Calculated properties

r2SCAN+rVV10 on r2SCAN geometries gives one impact of a neutral 4 eV Xe atom on Pt(111) without adsorbates (θ<sub>i</sub> = 45° from the normal, impact parameters b<sub>1</sub> = 1.37 Å and b<sub>2</sub> = 0.74 Å (both top-layer Pt), T<sub>s</sub> = 0 K, at F<sub>max</sub> on the projectile) (remark: not checked against measurements; one trajectory, not a mean) a potential energy V (zero for the slab at rest with the projectile far away) of 1.32 eV.
r2SCAN+rVV10 on r2SCAN geometries predicts that one impact of a neutral 50 eV Ar atom on Si(100)-(2×1), with one Cl on each dimer atom (incident at 75° from the normal, on a line that passes 1.52 Å from Cl 1.9 Å above the top and 0.90 Å from Cl 1.9 Å above the top, slab at 0 K, at the moment of the greatest force on the projectile) (remark: not checked against measurements; one trajectory, not a mean) has a potential energy V (zero for the slab at rest with the projectile far away) of 5.92 eV.
PBEsol on r2SCAN geometries predicts that one impact of a neutral 48 eV Ar atom on graphite(0001) slab (incident along the normal, on a line that passes 0.70 Å from C at the top and 0.72 Å from C at the top, slab at 0 K, at the moment of the greatest force on the projectile) (remark: not checked against measurements; one trajectory, not a mean) has a potential energy V (zero for the slab at rest with the projectile far away) of 19.84 eV.
r2SCAN+rVV10 on r2SCAN geometries predicts that one impact of a neutral 25 eV He atom on W(100) without adsorbates (incident along the normal, on a line that passes 0.19 Å from W 1.5 Å below the top and 0.21 Å from W 4.7 Å below the top, slab at 0 K, at the moment of the greatest force on the projectile) (remark: not checked against measurements; one trajectory, not a mean) has a potential energy V (zero for the slab at rest with the projectile far away) of 23.36 eV.